DFT results

| compound | space group | case | method | calculated electronic band gap [eV] |
|---|---|---|---|---|
| LiCuZnSi | F-43m | - | r2SCAN | 0.0 |
| AuPO3 | Ima2 | - | HSE06 | 3.5 |
| ThSiI | P-3m1 | - | r2SCAN+rVV10 | 0.0 |
| Nb3C2 | R-3m | spin-paired calculation | PBE | 0.0 |
| SrPtGe2As | I4mm | - | r2SCAN | 0.0 |
| NbS2I2 | C2/m | - | HSE06+D3 | 2.1 |
| Mn4Co2ZnGa | C2 | - | r2SCAN | 0.0 |
| CsNa2Sb | Pmmn | - | HSE06 | 0.9 |